Computed values

formula  case  method  remark  nuclear quadrupole coupling constant C_Q of ¹⁷O [MHz]
amorphous ternary oxide containing gallium and zinc in a mole ratio of 1 to 2  O atom (bonded to 3 Zn; 3.13 Å from the defect) at interstitial H (charge -1; as H on metal; nearest metals Ga at 1.6 Å, Zn at 1.8 Å, Zn at 2.8 Å, Ga at 2.9 Å and Ga at 2.9 Å)  LAK on r²SCAN geometries  such values missed their lab check; a learned potential made the glass; usually not the lowest form at this charge  2.60